Computed values

We ran rev-vdW-DF2 on N2H4 adsorbed on Mo(110) precovered with 5.3 Cl per nm² (1.12 nm² cell) (remark: this method missed its lab check on clean surfaces) and found that its E_ads − E_ads(clean surface), positive if weaker is 0.27 eV.